{"compound": "amorphous Ga-Zn-O with Ga:Zn = 1:5", "system": "O atom (bonded to 1 Ga and 3 Zn; 3.30 Å from the defect) at interstitial H (charge -1; as H on metal; nearest metals Zn at 1.6 Å, Ga at 2.6 Å, Zn at 2.7 Å, Zn at 3.0 Å and Ga at 3.0 Å)", "method": "LAK on r2SCAN geometries", "remark": "such values missed their lab check; a learned potential made the glass; usually not the lowest form at this charge; includes a lasting rearrangement of the glass", "quadrupole coupling C_Q of ¹⁷O [MHz]": 5.02}
{"compound": "diffusion of the pair of substitutional P and a vacancy on Ni sites in bulk MnP-type NiSi", "method": "DFT-PBEsol", "remark": "not checked against measurements; the defect's lowest form includes an antisite, and might come apart", "migration barrier [eV]": 2.33}
{"compound": "H interstitial defect in the vicinity of the orthorhombic Hf₀.₅Zr₀.₅O₂(100)/a-SiO₂ interface", "system": "2.3 Å into the orthorhombic Hf0.5Zr0.5O2 from interface 1, bonded to 1 O at charge +1, bonded to 1 Si at charge -1", "method": "DFT-HSE06", "remark": "one site in one model; the H stays a proton, with its electrons on the stack's own atoms", "net spin moment (charge state 0) [μB]": 1, "length of the H atom's shortest bond, to O (charge state 0) [Å]": 0.972, "intrinsic atomic orbital (IAO) charge of the H atom (charge state 0) [e]": 0.35, "largest Hirshfeld spin of one atom, on Zr (charge state 0) [μB]": 0.57}
{"compound": "Mo(OH)Cl₄(ads) → MoCl₄(ads) + OH(ads) on Mo/Si-terminated t-MoSi₂(110)", "method": "RPBE//rev-vdW-DF2", "remark": "this method puts whole depositions too far uphill", "reaction energy (each species adsorbed separately) [eV]": -0.28}